[r2SCAN+rVV10] RbAs4O6I (P6/mmm): avg. Bader charge (Rb) = 0.90 e, avg. Bader charge (As) = 1.73 e, avg. Bader charge (O) = -1.20 e, avg. Bader charge (I) = -0.60 e
[r2SCAN] ScRh8 (I4/mmm): avg. Bader charge (Sc) = 1.59 e, avg. Bader charge (Rh) = -0.20 e
[r2SCAN] Y2In (Pnma): avg. Bader charge (Y) = 1.22 e, avg. Bader charge (In) = -2.44 e
[r2SCAN+rVV10] Rb2CaHg2Se4 (C2/m): avg. Bader charge (Rb) = 0.81 e, avg. Bader charge (Ca) = 1.50 e, avg. Bader charge (Hg) = 0.30 e, avg. Bader charge (Se) = -0.93 e
[r2SCAN] ordered Hf0.5Ti0.5As (R3m): avg. Bader charge (Hf) = 1.72 e, avg. Bader charge (Ti) = 1.39 e, avg. Bader charge (As) = -1.56 e
[r2SCAN+U+rVV10] TlCoInCl6 (C2): avg. Bader charge (Tl) = 0.80 e, avg. Bader charge (Co) = 1.28 e, avg. Bader charge (In) = 1.75 e, avg. Bader charge (Cl) = -0.64 e
[r2SCAN+rVV10] La2GaSe (Cmcm): avg. Bader charge (La) = 1.41 e, avg. Bader charge (Ga) = -1.29 e, avg. Bader charge (Se) = -1.52 e
[r2SCAN] Na3AuO2 (P42/mnm): avg. Bader charge (Na) = 0.85 e, avg. Bader charge (Au) = 0.01 e, avg. Bader charge (O) = -1.29 e
[r2SCAN+rVV10] C8H4Cu3IN8 (C2/m): avg. Bader charge (Cu) = 0.63 e, avg. Bader charge (C) = 0.25 e, avg. Bader charge (N) = -0.47 e, avg. Bader charge (H) = 0.08 e, avg. Bader charge (I) = -0.48 e
[r2SCAN] ZnSnF6 (Fm-3m): avg. Bader charge (Zn) = 1.60 e, avg. Bader charge (Sn) = 2.89 e, avg. Bader charge (F) = -0.75 e
[r2SCAN] YbRu2Si2 (I4/mmm): avg. Bader charge (Yb) = 1.56 e, avg. Bader charge (Ru) = -1.10 e, avg. Bader charge (Si) = 0.32 e
[r2SCAN] Y2Pt5B (Cm): avg. Bader charge (Y) = 1.86 e, avg. Bader charge (Pt) = -0.84 e, avg. Bader charge (B) = 0.46 e